Simulation summary

| formula | symmetry | case | method | Bader charge on Ir for defect charge state q = +2 [e] | Bader charge on Ir for defect charge state q = 0 [e] | Bader charge on Ir for defect charge state q = -1 [e] | Bader charge on Ir for defect charge state q = -2 [e] |
|---|---|---|---|---|---|---|---|
| ordered ZnSe0.25S0.75 | #215 | substitutional Ir impurity at the Zn site, an ordered alloy | r2SCAN meta-GGA | 0.55 | 0.41 | 0.16 | -0.12 |